compound, space group, case, theory, E_f [eV/atom], observed
β-niobium oxynitride, -, -, DFT (r2SCAN), -1.99, -
defect chalcopyrite cadmium gallium telluride, -, -, hybrid DFT (HSE06), -0.49, -
Ru₂ThSi₂, I4/mmm, -, DFT (r2SCAN), -0.99, -
Ru₄TaSc₃, I4/mmm, -, DFT (r2SCAN), -0.66, -
Nb₂Zr₃Ge₃, P6₃/mcm, -, r²SCAN+rVV10, -0.83, -
Al₈Ti₂₄C₃₂O, Cm, NSP calculation, DFT (r2SCAN), -0.65, -
Sr₇CuZr₈B₁₆O₄₈, P1, -, r²SCAN0, -3.14, -
copper germanium telluride (Cu₂GeTe₃), Cc, -, r²SCAN+rVV10, -0.10, "Cu2GeTe3 (phase not stated): formation enthalpy = -0.159 eV/atom (298 K, EMF)"
Ti15MnSi16, Cm, -, DFT (r2SCAN), -0.74, -
Sn₄La₃Na₄, Immm, NSP calculation, DFT (r2SCAN), -0.50, -
Sn₁₆Zn₁₅PtSb₁₆P₁₆, P1, -, r²SCAN+rVV10, -0.14, -
Rh₂NiTi, P4/mmm, -, DFT (r2SCAN), -0.61, -
Hf₂Se₃S₃, Pm, -, r²SCAN+rVV10, -1.25, -
GaInBr₄, P2/c, -, DFT (r2SCAN), -0.94, -
NaCl-type zirconium monosulfide, -, NSP calculation, DFT (r2SCAN), -1.56, -
Pt₂Rh, Immm, -, DFT (r2SCAN), -0.03, -